Within DFT-HSE06, Co incorporated on the Cr sublattice in Au$_{6}$CrIn (space group P4/mmm, #123) (site fraction 1/4) (remark: not the ground state) is found to have a substitutional energy of 0.2 eV.
Within DFT-PBEsol, Ag$_{2}$B$_{2}$Se$_{3}$Te (space group P1, #1) is found to have an electron band mass of 0.31 mₑ.
Within DFT-HSE06, AlGa$_{4}$InP$_{6}$ (space group C2, #5) is found to have a calculated largest gap near E$_{F}$ of 2.282 eV and a calculated HOMO-LUMO energy gap ΔE$_{HL}$ of 2.282 eV.
Within PET-OMat-S (machine-learned potential), Ni substituting for Co (next to 8 Si) in VCo3Si5 (space group I-4m2) (1 in 12) is found to have a substitutional energy of -0.1 eV.
HfZrO4 (space group Pc) was studied in DFT-r2SCAN, where its calculated band gap equals 4.5 eV.
Within MACE-MPA-0 (machine-learned potential), Fe$_{6}$GaGe (space group P4/mmm, #123) is found to have an average volume per atom of 12 A^3/atom.
Within DFT-HSE06, a neutral Cr vacancy (site 2 of 2) in CaCr2HfO6 (space group R3) (40-atom cell) is found to have a calculated HOMO-LUMO energy gap ΔE$_{HL}$ of 2.651 eV, a net magnetic moment of the simulation cell (spin only) of 0.000 μ_B and a max. atomic spin moment m$_{s}$ of 2.558 μ_B.
Mo substituting for Zn in ilmenite-type ZnSnO3 (space group R-3) (1 in 8) was studied in DFT-PBEsol, where its substitutional energy equals 1.5 eV.